{"compound": "zinc-blende carborundum", "system": "Te substitutional on C (TeC), q = +2, no scattering by free electrons or holes", "method": "PBEsol (partly with r²SCAN force constants) + T-matrix and Boltzmann transport", "remark": "the same calculation in r2SCAN missed its lab check on dopants that give free carriers; the defect's scattering is probably a little low; may not be converged in the phonon mesh; rough, as it's largely extrapolated to long waves", "lattice thermal conductivity κL (300 K, 1e21 defects/cm³) [W/m-K]": 49.7}